DFT results

hexagonal PtYP (space group P-6m2, no. 187); DFT-r2SCAN; root mean square Fermi speed 0.61 ×10⁶ m/s; coupling weighted logarithmic mean phonon energy 15 meV; coupling weighted root mean square phonon energy 19 meV; lambda times mean square phonon energy 150 meV²; phonon energy below which half of lambda lies 15 meV; highest phonon energy 46 meV
rhombohedral Zr5C4N (space group R-3m, no. 166); DFT-r2SCAN; root mean square Fermi speed 0.66 ×10⁶ m/s; coupling weighted logarithmic mean phonon energy 41 meV; coupling weighted root mean square phonon energy 51 meV; lambda times mean square phonon energy 950 meV²; phonon energy below which half of lambda lies 54 meV; highest phonon energy 84 meV